{"compound": "bare, distorted (100) surface of cubic TaN", "system": "C atom (in CHO2; bonded to H and 2 O) of reacted HCOOH (split into CHO2 (on Ta) and H (on N)), coverage 0.65 per nm²", "method": "RPBE ΔSCF on r2SCAN+rVV10 geometries", "remark": "not checked against measurements; the thin slab distorts; the surface is metastable, as it has a lower form; the slab is probably too thin, so it may be 0.4 eV off; other products may be lower", "ΔEB(C 1s) with Φ of the adsorbate-free surface added, referenced to the C site bonded to H and 2 O in gaseous HCOOH [eV]": -4.92}
{"compound": "reactant complex of the gas-phase abstraction Cu(iPr-amd) + OH → Cu(CH3CH(CH3)NC(CH3)NC(CH3)CH3) + H2O", "system": "doublet; iPr-amd: N,N'-diisopropylacetamidinate", "method": "ωB97X-D3(BJ)", "C–H distance (bond broken in the reaction) [Å]": 1.11, "C-H Mayer bond order (bond broken by the reaction)": 0.91, "distance between the O and H atoms that become bonded in the reaction [Å]": 5.33, "Mayer bond order for the oxygen–hydrogen bond established in the course of the reaction": 0.00}
{"compound": "gas-phase ion-pair formation e⁻ + SiMe2(NEtMe) → SiMe2⁻ + NEtMe⁺ (rearranged) + e⁻", "method": "B2GP-PLYP-D3(BJ)//ωB97X-D3(BJ)", "remark": "not checked against measurements", "reaction threshold energy from thermochemistry at 0 K [eV]": 7.70}
{"compound": "low-density amorphous InGaZnO4 (5.53 g/cm³)", "system": "O atom (bonded to 4 In; 3.03 Å from the defect) at an O vacancy (charge 0; the missing O was bonded to 2 In and 1 Ga; nearest metals Ga at 1.8 Å, In at 1.8 Å, In at 2.7 Å, Ga at 2.9 Å and Zn at 3.3 Å)", "method": "LAK on r2SCAN geometries", "remark": "such values missed their lab check; a learned potential made the glass", "C_Q(¹⁷O) [MHz]": -2.06}
{"compound": "O on N's site in a stack of amorphous HfO2 between TiN(001) electrodes", "system": "in the electrode's outer plane at interface 1, at a site bonded to 5 Ti, 8.6×10¹³ per cm²", "method": "r2SCAN", "remark": "one site in one model; only its sign was checked against measurements", "electron injection barrier shift (positive = EWF increase) [eV]": -0.04}
{"compound": "CH3Cl(ads) → CH3(ads) + Cl(ads) on hexagonal MoSi2(10-11) (Si termination)", "method": "rev-vdW-DF2", "remark": "not checked against measurements", "surface reaction energy ΔE, each adsorbate in its own cell [eV]": -1.83}
{"compound": "amorphous Al2O3 surface bearing 7.2 OH groups per nm²", "system": "reaction O-H* + MoO2Cl2 → O-MoO2Cl* + HCl at a full inhibitor layer of dichlorodimethylsilane (bound by SiMe2Cl2 + H* → SiC2H6Cl* + HCl; 3.6 per nm²), less one molecule per cell,, 1.11 nm² cell", "method": "r2SCAN+rVV10", "remark": "one patch of a glass that a learned potential made; the slab has a lower form", "H–Cl distance between the reacting atoms in the transition state [Å]": 1.41, "Mo–O distance between the reacting atoms in the transition state [Å]": 1.95, "O–H distance between the reacting atoms in the transition state [Å]": 1.48, "Mo–Cl distance between the reacting atoms in the transition state [Å]": 2.76}
{"compound": "Si dangling bond (backed by two Si and one O) with added F near the interface of La-doped HfO2/SiO2 on Si(001)", "system": "0.4 Å into the Si from interface 4, the lower (001) face of Si against SiO2", "method": "HSE06", "remark": "one site in one model; the site was built around H, so may be tight; a lower structure may be missing; not checked against measurements", "E_bind of F (isolated-atom reference, positive = stable against loss of the atom), same charge 0 with and without the atom [eV]": 6.19, "F detachment energy to a free atom (electron chemical potential at the Si valence band top, positive if bound) [eV]": 5.94, "binding energy Eb with respect to a free F atom (EF at Si mid-gap, Eb > 0 if bound) [eV]": 6.19, "binding energy Eb with respect to a free F atom (EF at the Si CBM, Eb > 0 if bound) [eV]": 6.19}
{"compound": "cuprite (red copper oxide)", "system": "nitrogen replacing oxygen, in its lowest form at each charge", "method": "HSE06", "remark": "not checked against measurements", "V_rel (q = +1, EF = VBM) [Å3]": -1.6, "V_rel (q = +1, EF = CBM) [Å3]": 2.3}
{"compound": "Cl⁺ fragment ion production via e⁻ + IrCl(PF3)2 → Ir(PF3)2 + Cl⁺ + 2e⁻ in the gas phase", "method": "r2SCAN-D4//ωB97X-D3(BJ)", "remark": "not checked against measurements", "reaction threshold energy from thermochemistry at 0 K [eV]": 17.61}
{"compound": "CH3CH2CHC* on Si-terminated t-WSi2(112)", "method": "RPBE//rev-vdW-DF2", "remark": "the same calculation in rev-vdW-DF2 missed its lab check", "E_form using CH4 gas and H2 gas as references [eV]": 4.45}
{"compound": "cleavage of the Si–O bond by aqueous F⁻ in the Si(OH)3-OSi(OH)3 cluster model of SiO2", "system": "4 further explicit waters, etchant at 1 mol/L, associative path", "method": "PBE0-D3(BJ)/SMD//B3LYP-D4", "remark": "this method missed its lab check; the change with temperature is unreliable", "base-10 logarithm of the per-bond Eyring rate in s⁻¹ at 80 °C and an etchant concentration of 1 mol L⁻¹": 3.4}